[r²SCAN+rVV10] RbBe₂CN₃ (No. 63), temperature: 300: maximum directional lattice thermal conductivity at 300 K from the Boltzmann transport equation with r2SCAN = 26.65 W/(m K), smallest eigenvalue of the κL tensor at 300 K (r2SCAN-BTE) = 4.23 W/(m K), lattice thermal conductivity anisotropy ratio κ_max/κ_min at 300 K (BTE, r2SCAN) = 6.30, direction-averaged phonon thermal conductivity of the isotopically pure crystal at 300 K from the Boltzmann transport equation with r2SCAN = 18.13 W/(m K), ⟨Γ/ω⟩ (phonon BTE, r2SCAN, 300 K) = 3.3 %, ratio of coherence conductivity κc to total lattice thermal conductivity κL at 300 K (BTE with the r2SCAN functional) = 1 %